Calculated properties

Within a mean-field microkinetic model on optB88-vdW//rev-vdW-DF2 (worse than guessing on published processes), thermal ALD of IrAl on Al/Ir-terminated IrAl(110) from IrCl(CO)3, then Al(CH3CH(CH2)CH3)3 (doses: 10 Pa for 2 s then 100 Pa for 10 s, with 5 s purges) (remark: this model missed its lab check; growth from the precursor alone may be false; the model has no sink for the precursor's carbon, so any that stays limits growth; saturation is unsure, as dense layers rebuild the surface; self-limited growth, off the film's composition, with solid C favoured) is found to have a net Al deposition per ALD cycle at 200 °C of 0.00 atoms/nm² and a net Ir deposition per ALD cycle at 200 °C of 7.2 atoms/nm².
Within DFT (r2SCAN), interstitial Cl at the perfect screw dislocation in Ge (germanium) (Fd-3m) (Burgers vector 1/2⟨110⟩, line along ⟨110⟩, core structure: glide set, reconstructed with a double period, one defect per 16.1 Å of line) is found to have a nearest-neighbor distance of Cl at the dislocation core, charge state +1 of 2.40 Å, a q_Löwdin(Cl) at the dislocation core, defect charge q = +1 of -0.14 e, a separation between the most favourable binding site and the centre of the dislocation core in charge state +1 of 0.0 Å and a percentage excess in Voronoi volume, in the pristine core, at its preferred site in charge state +1 of 5.4 %.
A Zn atom (bonded to 4 O; 2.48 Å from the defect) at interstitial H (charge +1; as a hydroxyl; nearest metals Zn at 2.5 Å, Zn at 2.5 Å, In at 2.6 Å, In at 2.7 Å and In at 2.8 Å) in amorphous mixed oxide of indium, gallium and zinc in the atomic proportions 1:3:2 was studied in DFT (r2SCAN) (remark: such values missed their lab check; a learned potential made the glass), where its ⁶⁷Zn quadrupole coupling C_Q (eQV_zz/h) equals 20.6 MHz and its electric field gradient asymmetry parameter equals 0.50.
Within DFT (r2SCAN), an O atom (neighbours Ga at 1.82 Å (which has 4 O), In at 2.07 Å (5 O), In at 2.13 Å (5 O); 3.49 Å from the defect) at an O vacancy holding one H (charge +1; as H on metal; the missing O was bonded to 2 In and 2 Zn; nearest metals Zn at 1.7 Å, In at 2.0 Å, In at 2.6 Å, Zn at 2.8 Å and Zn at 3.0 Å) in amorphous mixed oxide of indium, gallium and zinc in the atomic proportions 5:1:6 (remark: not checked against measurements; a learned potential made the glass; without the cell's charged background, about 0.2 eV higher per unit of positive charge; with the core hole its sign may differ) is found to have an initial-state contribution to the O 1s binding energy shift from the average over O atoms in the defect-free film of 0.13 eV and an initial-state chemical shift of the O 1s XPS binding energy from the same atom's defect-free value of -0.80 eV.
CO2 on bare h-La2O3(0001) (coverage 0.83 per nm², intact) was studied in HSE06-D3//r2SCAN+rVV10 (remark: a bond of the surface opens), where its adsorption energy E_ads (negative = exothermic) equals -1.51 eV.
the polar Pca2₁ phase of ZrO2 with 6.25 cat.% Sr and 12.5 cat.% Nb (stress-free, one quasi-random Zr26Nb4Sr2O64 cell) was studied in DFT (r2SCAN), where its mean static k value at fixed strain equals 31.9, its static dielectric constant along the long a axis at fixed strain equals 23.6, its εb at fixed strain (static) equals 36.2 and its static dielectric tensor component ε33 at fixed strain, with 3 along the polar axis c equals 35.8.
Within harmonic transition-state theory on r2SCAN+rVV10//rev-vdW-DF2, the reaction cyclo[CH2CH2CH2CH2CH2CH2CH2CH]* → cyclo[CH2CH2CH2CH2CH2CH2CHCH]* + H* on Pt(111) (remark: the same calculation in rev-vdW-DF2 missed its lab check on barriers) is found to have a log10 of the rate constant of the forward reaction in s⁻¹ at 200 °C of 8.5, a log10 of the rate constant of the forward reaction in s⁻¹ at 300 °C of 9.4, a log10 of the rate constant of the forward reaction in s⁻¹ at 400 °C of 10.0 and a log10 of the reverse rate constant in s⁻¹ at 300 °C, per site at unit coverages of 3.6.
A Zn atom (neighbours O at 1.86, 1.99 and 2.07 Å; H at 1.67 Å; nearest metal Zn at 2.56 Å; 1.67 Å from the defect) at an O vacancy holding two H (charge 0; as two H on metals; the missing O was bonded to 1 Ga and 3 Zn; nearest metals Zn at 2.0 Å, Ga at 2.2 Å, Zn at 2.3 Å, Zn at 2.3 Å and Ga at 3.3 Å) in amorphous Ga-Zn mixed oxide with a molar Ga-to-Zn ratio of 1:2 was studied in DFT (r2SCAN) (remark: such values missed their lab check; a learned potential made the glass), where its ⁶⁷Zn quadrupole coupling C_Q (eQV_zz/h) equals -26.4 MHz and its electric field gradient asymmetry parameter equals 0.64.
the gas-phase ligand exchange WH2Cp2 + Al(N(CH3)2)3 → WH(N(CH3)2)Cp2 + AlH(N(CH3)2)2 was studied in ωB97M-V//ωB97X-D3(BJ) (remark: not checked against measurements), where its H(TS) − H(separated reactants) at 298 K on the singlet (S = 0) surface equals 106.8 kJ mol⁻¹.
Within r2SCAN+rVV10, a C atom (in C9H24HfN3; bonded to 3 H and C; one of 3 alike) of the adsorbed product of the step O-H* + Hf(NEtMe)4 → O-Hf(NEtMe)3* + HNEtMe on chlorinated α-Al2O3(0001), with 5.1 terminal Cl and 5.1 bridging OH per nm² (coverage 0.73 per nm²) (remark: the product may have lower forms) is found to have a C-H bond distance of 1.09 Å, a d(C–C) of 1.52 Å and a height above the topmost non-hydrogen atom of the adsorbate-free surface of 1.1 Å.
the first intermediate in the aqueous oxidation of the Si-Si bond of SiF3-SiH2OH (a cluster model of silicon) by H2O2 (3 further explicit waters, etchant at 1 mol/L, multistep oxidation; at this point: adduct) was studied in B3LYP-D4/C-PCM, where its Si-Si bond distance (bond to the leaving group) equals 2.348 Å, its internuclear separation R(Si–O) of the new bond equals 2.058 Å and its ∠(new bond, bond to LG) equals 93 deg.
Mn_Mo in 3R-moly disulfide was studied in hybrid DFT (HSE06) (remark: this method missed its lab check on levels), where its no-phonon line energy for electron trapping by the defect in charge state 0 equals 0.73 eV, its Franck–Condon shift for electron capture at charge 0 equals 0.11 eV, its mean phonon energy of the q → q − 1 electron-capture transition with q = 0 equals 25 meV, its lower-bound Huang-Rhys factor for capture of an electron by the defect with charge 0 equals 4.5, its classical barrier height Eb for radiationless electron capture at defect charge 0 equals 0.83 eV and its peak emission energy Eem for electron capture at charge 0 (if radiative) equals 0.61 eV.